EtCOOH adsorbed on bare Si(100), with buckled dimers (p(2×2)), coverage 0.85 per nm², intact
functional: RPBE-D3//r2SCAN+rVV10
remark: the same calculation in r2SCAN+rVV10 missed its lab check
adsorption energy (negative if bound): -1.10 eV

a-In$_{2}$O$_{3}$ containing one V_O, site-averaged, E$_{F}$ at the CBM, relative to ½O$_{2}$
functional: DFT (r2SCAN)
remark: a learned potential made the glass; not checked against measurements; some of its traps are shallow in r2SCAN, and may ionise in a larger cell
formation energy (charge 0): 3.42 eV

amorphous SiO2 with 4.1 OH per nm², tetrakis(tert-butoxo)hafnium adsorbed on a full inhibitor layer of trimethoxy(propyl)silane (bound by Si(nPr)(OMe)3 + H* → SiC5H13O2* + CH4O; 2.8 per nm²), 1.45 nm² cell
functional: transition-state theory on r2SCAN+rVV10
remark: not checked against measurements; one patch of a glass that a learned potential made; the slab has a lower form; with estimated vibrations
log10 of the rate constant of molecular desorption in s⁻¹ (150 °C): 11.6

nonpolar o-phase (Pbcn) HfO$_{2}$ (110) film with 4 layers of metal ions and vacuum on both sides, 2 adsorbed H$_{2}$O per face per 39 Å² surface unit cell, indices based on a 4.9 × 5.7 × 5.2 Å unit cell
functional: LDA on r2SCAN+rVV10 geometries
remark: not checked against measurements; sensitive to the arrangement of H
magnitude of the difference between its faces' vacuum levels: 0.01 eV

gaseous SiCl(OMe)2, name: chlorodimethoxosilicon
functional: r2SCAN-D4//ωB97X-D3(BJ)
remark: not checked against measurements
vertical ionization energy: 8.15 eV
adiabatic ionization energy: 6.81 eV
vertical electron affinity: 0.79 eV
adiabatic electron affinity: 1.82 eV
anion vertical detachment energy: 2.73 eV

corundum (Al$_{2}$O$_{3}$), Mo substitutional on Al, lowest formation energy configuration for each q
functional: hybrid DFT (HSE06)
remark: not checked against measurements
relaxation volume (charge +1, Fermi level at the valence band top): 8.0 Å³
relaxation volume (charge +1, Fermi level at the conduction band bottom): 16.2 Å³

a single W adatom at a close-packed step of Cu(100)
functional: DFT (PBEsol)
remark: the same calculation in r2SCAN+rVV10 missed its lab check on barriers; the adatom is metastable, as it's lower once it enters or rearranges the surface; functionals disagree on its spin
hopping barrier on the upper terrace: 0.419 eV
hopping barrier along the step's foot: 0.482 eV
barrier for descending the step by a hop, from its upper edge: 1.426 eV
Ehrlich-Schwoebel barrier by a hop (descent saddle less terrace saddle): 1.125 eV
barrier for descending the step by exchange, from its upper edge: 0.270 eV
Ehrlich-Schwoebel barrier by exchange (descent saddle less terrace saddle): -0.031 eV

bare W(110), ordered monolayer of the alcohol C4H10O (R-OH → RO* + ½ H2, R = butyl), 4.04 molecules per nm², 2 per cell
functional: optB88-vdW on rev-vdW-DF2 geometries
remark: this kind of calculation missed its lab check; such changes were mostly too negative; noisy by about 0.05 eV
change in work function on coating: -2.17 eV

dangling bond on a silicon atom with two nitrogen and one oxygen nearest neighbors, in the vicinity of the Si$_{4}$O$_{5}$N$_{2}$/Si(001) interface, 4.1 Å into the amorphous Si4O5N2 from interface 1, total charge 0, reaction: Si-F + H2O → Si-OH + HF
functional: DFT (r2SCAN)
remark: one path at one site in one model; an end point may not be fully relaxed; not checked against measurements
energy of the initial state relative to the neutral passivated site alone and H2O in the gas: -0.28 eV
energy of the transition state relative to the neutral passivated site alone and H2O in the gas: 1.46 eV

a-InGaZnO$_{4}$, Ga atom (bonded to 4 O; 3.83 Å from the defect) at an O vacancy holding one H (charge +1; as H on metal; the missing O was bonded to 1 In, 1 Ga and 1 Zn; nearest metals Zn at 2.0 Å, Ga at 2.0 Å, In at 2.5 Å, Ga at 2.7 Å and Ga at 3.1 Å)
functional: DFT (r2SCAN)
remark: such values missed their lab check; a learned potential made the glass
quadrupole coupling C_Q of ⁷¹Ga: 28.2 MHz
field-gradient asymmetry η: 0.42

P4mm PbTiO$_{3}$(001) ferroelectric capacitor with VO$_{2}$-terminated SrVO$_{3}$(001) top and bottom electrodes in short circuit, 17 cation planes thick, ending in PbO, cubic perovskite SrVO3 strained to fit the film, abrupt single-domain model, planes counted from the interface that the polarization points away from
functional: r2SCAN+rVV10
remark: not checked against measurements
mean cation Bader charge in cation plane 1: 1.46 e
mean cation Bader charge in cation plane 2: 2.30 e
mean cation Bader charge in cation plane 3: 1.43 e
mean cation Bader charge in cation plane 4: 2.30 e
mean cation Bader charge in cation plane 5: 1.43 e
mean cation Bader charge in cation plane 6: 2.30 e

gas-phase reaction SeHCl → SeH + Cl
functional: a collision-limit estimate on ωB97M(2)//PBE0-D3(BJ)
remark: not checked against measurements
log10 of an upper bound on the high-pressure rate constant in s⁻¹ (200 °C): -11.8
log10 of an upper bound on the high-pressure rate constant in s⁻¹ (300 °C): -7.1
log10 of an upper bound on the high-pressure rate constant in s⁻¹ (400 °C): -3.7

amorphous In-Ga-Zn-O (In:Ga:Zn = 4:2:3), In atom (bonded to 6 O; 3.24 Å from the defect) at interstitial H (charge -1; as H on metal; nearest metals Zn at 1.6 Å, Zn at 2.0 Å, Ga at 2.5 Å, In at 3.2 Å and In at 3.2 Å)
functional: DFT (r2SCAN)
remark: not checked against measurements; a learned potential made the glass; usually not the lowest form at this charge; without the cell's charged background, about 0.2 eV higher per unit of positive charge; with the core hole its sign may differ
initial-state In 1s binding-energy shift (relative to its element's mean in the defect-free film): -0.12 eV
initial-state In 1s binding-energy shift (relative to the same atom without the defect): -0.01 eV

Rh (Fm$\bar{3}$m), unsupported 3.04-nm-thick nanosheet with (100) faces, made, 16-atomic-layer-thick film
functional: RPBE on rescaled r2SCAN geometries
remark: this method missed its lab check on elements' work functions
work function: 4.88 eV

amorphous In-Ga-Zn oxide (In:Ga:Zn = 5:1:3), In atom (bonded to 5 O; 3.15 Å from the defect) at interstitial H (charge -1; as H on metal; nearest metals Zn at 1.7 Å, In at 1.7 Å, Zn at 2.5 Å, In at 3.1 Å and In at 3.3 Å)
functional: LAK on r2SCAN geometries
remark: such values missed their lab check, which had only other elements; a learned potential made the glass; usually not the lowest form at this charge
quadrupole coupling C_Q of ¹¹⁵In: -209 MHz

doubly H-occupied O vacancy in amorphous indium gallium zinc oxide (In:Ga:Zn = 4:1:1), mean value over the sites
functional: HSE06 (relaxed in HSE06)
remark: a learned potential made the glass; not checked against measurements
reaction energy per H of filling the vacancy from H2 gas (negative if favourable) (charge +2 when empty and 0 when filled, Fermi level at the conduction band minimum): 0.59 eV

one Sn atom on free-standing graphene with a six-atom hole (one ring) whose 6 rim atoms are replaced by O
functional: RPBE on r2SCAN+rVV10 geometries
remark: the same calculation in r2SCAN+rVV10 missed its lab check
binding energy (at its deepest site, against the free atom, positive if bound): -0.12 eV
energy relative to an adatom on the pristine sheet (at its deepest site): 0.09 eV

metal-insulator-metal stack (monoclinic HfO$_{2}$(001), TaN(001) electrodes), Ta atom (bonded to 6 N at 2.13 to 2.37 Å; 4.3 Å into the electrode from the electrode's outer plane) in a stack
functional: PBEsol ΔSCF on r2SCAN geometries
remark: atoms' shifts narrowly missed their lab check; one small model of the interface; the stack has a lower, rebuilt form
difference of the Ta 4f binding energy from that of gaseous TaF5 (the solid's counted from the Fermi level, and the gas's from the vacuum level): -11.26 eV
core-level Ta 4f binding-energy shift (relative to the mean line inside the electrode): 0.24 eV
initial-state part of the Ta 4f shift (relative to the mean line inside the electrode): 0.15 eV
final-state (screening) part of the Ta 4f shift (relative to the mean line inside the electrode): 0.09 eV

vapor-phase ligand metathesis of TaBr5 with AlCl3 giving TaBr4Cl and AlBrCl2
functional: ωB97M-V//ωB97X-D3(BJ)
remark: not checked against measurements
reaction enthalpy at 298 K: -2.9 kJ/mol
Gibbs energy of reaction at 100 °C and 1 bar: -9.3 kJ/mol
Gibbs energy of reaction at 200 °C and 1 bar: -11.1 kJ/mol
Gibbs energy of reaction at 300 °C and 1 bar: -12.9 kJ/mol
Gibbs energy of reaction at 400 °C and 1 bar: -14.8 kJ/mol

wurtzite Al$_{0.75}$Sc$_{0.25}$N carrying Zn on the cation sublattice at 8.33% site occupancy and O on the anion sublattice at 8.33% site occupancy, 0 GPa, one Al$_{32}$Sc$_{12}$Zn$_{4}$N$_{44}$O$_{4}$ quasirandom supercell, lowest of the unconstrained ferroelectric switching paths found, 48 formula units
functional: r2SCAN+rVV10
volume per cation site (at the transition state): 22.94 Å³
c/a ratio (at the transition state): 1.547
computed band gap (at the transition state): 2.9 eV

Rh$_{5}$Ca$_{2}$B$_{4}$ (Fmmm), r2SCAN-relaxed structure, a < b < c
functional: r2SCAN + Boltzmann transport with a constant mean free path
remark: not checked against measurements
transverse orbital magnetoresistance Δρ/ρ (averaged over three axes, with field times mean free path at 100 T nm): 1.6 %
transverse orbital magnetoresistance Δρ/ρ (averaged over three axes, with field times mean free path at 1000 T nm): 38 %
longitudinal orbital magnetoresistance Δρ/ρ (averaged over three axes, with field times mean free path at 100 T nm): 0.83 %
longitudinal orbital magnetoresistance Δρ/ρ (averaged over three axes, with field times mean free path at 1000 T nm): 18 %

clean Ru(0001), reaction [C2H5O]* + MoO2Cl2 → Cl* + [C2H5O]MoO2Cl* at a full inhibitor layer of ethanol (bound by EtOH → C2H5O* + ½ H2; 5.7 per nm²), less one molecule per cell,, in-plane cell area 1.57 nm²
functional: optB88-vdW//r2SCAN+rVV10
remark: not checked against measurements
reaction energy (from the separated reactants to the adsorbed products): -2.12 eV
reaction energy (from the separated reactants to the separated products): -0.36 eV

V_N near the interface of coherently strained Al$_{0.25}$Ga$_{0.75}$N on GaN(0001), d = 1.0 Å into Al$_{0.25}$Ga$_{0.75}$N from interface 1, (0001) Ga-face of GaN abutting Al$_{0.25}$Ga$_{0.75}$N, NN: 4 Ga
functional: HISS
remark: one site in one model; the same calculation in HSE06 missed its lab check
effective correlation energy U (charge +2): -0.06 eV
effective correlation energy U (charge +1): 2.78 eV
effective correlation energy U (charge 0): 0.05 eV

CrB-type VB
functional: optB88-vdW//rev-vdW-DF2
remark: not checked against measurements
harmonic enthalpy of formation at 298 K: -0.815 eV/atom

beta-Si$_{3}$N$_{4}$, P substitutional on Si, net magnetization 0 μB (q = -1), 1 μB (q = -2)
functional: DD-r2SCAN
remark: it has rearranged away from the named sites; one charge is never the lowest (negative U); such values missed their lab check
vertical photoionization energy (electron release from charge -2): 3.40 eV
vertical emission energy if radiative (hole capture at charge -2): 3.55 eV

diamond-cubic Ge, Cu on a lattice site, lowest formation energy configuration for each q
functional: DD-r2SCAN
relaxation volume (charge -2, Fermi level at the valence band top): -1.9 Å³
relaxation volume (charge -2, Fermi level at the conduction band bottom): -17.4 Å³
slope of the formation energy with tensile biaxial strain in the (001) plane (charge -2, Fermi level at the valence band top, minimum over orientations): -52 meV/%
slope of the formation energy with tensile biaxial strain in the (001) plane (charge -2, Fermi level at the valence band top, maximum over orientations): 44 meV/%
slope of the formation energy with tensile strain under uniaxial stress along [110] (charge -2, Fermi level at the valence band top, minimum over orientations): -26 meV/%
slope of the formation energy with tensile strain under uniaxial stress along [110] (charge -2, Fermi level at the valence band top, maximum over orientations): 21 meV/%

wurtzite AlN (P6$_{3}$mc), Fe at an interstitial site, defect conc. 1E20/cm3, q = +1, 3 unpaired e⁻, directional avg., excl. free-carrier scattering
functional: HSE06 (partly with r2SCAN force constants) + T-matrix and Boltzmann transport
remark: the same calculation in r2SCAN missed its lab check on dopants that give free carriers; the defect's scattering is probably a little low; leaves out scattering by the defect's spin or reorientation
reduction of the lattice thermal conductivity at 300 K: 56 %
added thermal resistivity at 300 K: 3.7 m K/kW

clean Mo(110), reaction Mo(cht)(CO)3 → Mo(cht)(CO)3* (between the inhibitors; Mo(cht)(CO)3 = tricarbonyl(cycloheptatriene)molybdenum) at a full inhibitor layer of ethanol (bound by EtOH → C2H5O* + ½ H2; 5.9 per nm²), in-plane cell area 1.54 nm²
functional: optB88-vdW//r2SCAN+rVV10
remark: not checked against measurements; the inhibitors move aside, over an unknown barrier
reaction energy (from the separated reactants to the adsorbed products): -2.04 eV

amorphous TiO2 with 4.1 OH per nm², reaction [C2H3O2]* + MoCl5 → Cl* + [C2H3O2]MoCl4* at a full inhibitor layer of acetic acid (bound by AcOH + OH* → C2H3O2* + H2O; 4.1 per nm²), less one molecule per cell,, 1.46 nm² cell, gas at 10 Pa
functional: transition-state theory on optB88-vdW//r2SCAN+rVV10
remark: not checked against measurements; an unconfirmed saddle; one patch of a glass that a learned potential made; other bonds change too; the product can fall back, so it assumes a further step that takes 1 s; with estimated vibrations
log10 of the net rate per site in s⁻¹, ignoring competing reactions (250 °C): -6.9
log10 of the net rate per site in s⁻¹, ignoring competing reactions (400 °C): -8.5
log10 of the net rate per site in s⁻¹, ignoring competing reactions (550 °C): -9.5

interstitial N in a stack of orthorhombic Hf0.5Zr0.5O2 between W(001) electrodes, 1.5 Å from the electrode's outer plane at interface 1, 7.5×10¹³ per cm²
functional: hybrid DFT (HSE06)
remark: one site in one model; another form of the defect shifts it differently; only its sign was checked against measurements
shift of the electron barrier (positive if the effective work function rises): -0.11 eV

gas-phase reaction NbCl4(NH2) → NbCl4 + NH2
functional: CCSD(T)//PBE0-D3(BJ)
remark: not checked against measurements
bond dissociation enthalpy at 298 K: 281.6 kJ/mol

Cu$_{2}$O(100) with 5.6 bridging OH per 100 Å² (model for the native oxide on copper), HfCl4 adsorbed on a full inhibitor layer of butylphosphonic acid (bound by BuPO3H2 + OH* → PC4H10O3* + H2O; 5.6 per nm²), in-plane cell area 1.43 nm²
functional: optB88-vdW//r2SCAN+rVV10
remark: not checked against measurements
molecular adsorption energy (negative if bound): -0.42 eV